Within one-shot HSE06 on r²SCAN+rVV10 orbitals and geometries, a vacuum-separated Hf$_{0.5}$Zr$_{0.5}$O$_{2}$ ($\bar{1}$11) slab containing 5 cation layers and constructed from the monoclinic structure (space group P21/c) (alternating Hf/Zr planes, (2×1) surface cell, no adsorbates) (remark: not checked against measurements; the k-mesh can miss a band edge) is found to have a mean ionization potential (IP) of the top and bottom surfaces of 7.58 eV, a χ (mean of both faces) of 2.40 eV and a calculated band-gap energy (counting any surface states) of 5.2 eV.
Within one-shot HSE06 on r²SCAN+rVV10 orbitals and geometries, a substrate-free HfO$_{2}$ film with a thickness of 2 cation layers, cut parallel to the (111) plane of the polar Pca21 crystal (bulk polarization along c, pristine surfaces) (remark: not checked against measurements; the k-mesh can miss a band edge) is found to have an ionisation potential at the positive polar surface of 7.20 eV, an ionization energy of the negative polar surface of 8.02 eV, a P+ surface electron affinity of 1.75 eV, an electron affinity of the negative polar surface of 2.58 eV and a calculated band-gap energy (counting any surface states) of 5.5 eV.
a vacuum-separated ZrO$_{2}$ (100) slab containing 6 cation layers and constructed from the monoclinic structure (space group P21/c) (2 HF(ads) per side per cell, cell area 28 Å²) was studied in HSE06 on r²SCAN+rVV10 geometries (remark: not checked against measurements; sensitive to the arrangement of H; the k-mesh can miss a band edge), where its mean ionization potential (IP) of the top and bottom surfaces equals 8.76 eV, its χ (mean of both faces) equals 3.36 eV and its calculated band-gap energy (counting any surface states) equals 5.4 eV.